Computed values

With r²SCAN+rVV10, we obtain for one N2 molecule in La2Si2O7 glass (at one cell's bottleneck, in a ring of 2 La, 3 Si and 5 O atoms, centred 0.7 Å from the nearest atom of the undisturbed glass, closest contact N to O 2.47 Å) (remark: not checked against measurements; a learned potential made the glass; bonds of the glass change) a barrier to permeation (highest point of the easiest path through the glass, relative to the free gas) of 2.37 eV and a zero-point correction to the barrier to permeation of 0.06 eV.

Calculations on one Ar atom in Zr2Al2O7 glass (at one cell's bottleneck, in a ring of 2 Al, 3 Zr and 5 O atoms, centred 1.29 Å from the nearest atom of the undisturbed glass, closest contact Ar to O 2.43 Å) with r²SCAN+rVV10 (remark: not checked against measurements; a learned potential made the glass; bonds of the glass change; a lower path may be missing) yield a barrier to permeation (highest point of the easiest path through the glass, relative to the free gas) of 5.69 eV, a barrier to diffusion (highest point of the easiest path through the glass, relative to the lowest site) of 2.85 eV and a zero-point correction to the barrier to permeation of 0.04 eV.